compound & space group & functional & enthalpy of formation [eV atom⁻¹] \\
\hline
orthorhombic VCsO3 & Imma & r²SCAN & -2.5 \\
orthorhombic MnBe2I6 & Ibam & r2SCAN+U+rVV10 & -0.7 \\
Mn2Be4C3 & P-3m1 & r2SCAN+rVV10 & -0.1 \\
Hf2FeCoSb2 & I-42d & PBE & -0.5 \\